DFT results

According to r²SCAN, BaCo$_{6}$Fe$_{6}$Sn$_{6}$ (P$\bar{3}$, #147) has a maximum local magnetic moment of 2.89 μB, a saturation magnetization of 0.94 T, an abs((N_↑ − N_↓)/(N_↑ + N_↓)) at E$_{F}$ of 12 % and an E(lowest non-FM order) − E(FM) of 26.1 meV per magnetic atom.

At the r²SCAN level, AlFePt$_{2}$ (I4/mmm, #139) shows a maximum local magnetic moment of 3.18 μB, a saturation magnetization of 0.71 T, an abs((N_↑ − N_↓)/(N_↑ + N_↓)) at E$_{F}$ of 37 % and an E(lowest non-FM order) − E(FM) of 43 meV per magnetic atom.